Calculated properties

Formula	Symmetry	System	Functional	Minimum interatomic distance r<sub>min</sub> for O-O pairs [angstrom]	Closest O···Ti contact [angstrom]	Closest O···Si contact [angstrom]	Minimum interatomic distance r<sub>min</sub> for Ti-Ti pairs [angstrom]	Closest Ti···Si contact [angstrom]	Minimum interatomic distance r<sub>min</sub> for Si-Si pairs [angstrom]
TiSi2	Cmcm	randomly placed interstitial O atoms, 6.1 per 100 lattice sites, begun on the site that a later DFT search found	DFT (PBEsol)	2.46	2.01	1.66	3.11	2.43	2.29